In experiments on WO2 (MoO2 type, monoclinic, P21/c), the density is 10.82 g/cm³ (X-ray). In experiments on WO2 (P21/c), the cohesive energy is 6.63 eV per atom (atomization enthalpy at 298 K, from measured heats, thermochemical cycle). With PBE, we obtain for rutile-type tungsten(IV) oxide (no spin) a density of 10.63 g/cm³, a cohesive energy of 6.73 eV/atom and a states at Fermi level of 0.28 per eV per atom.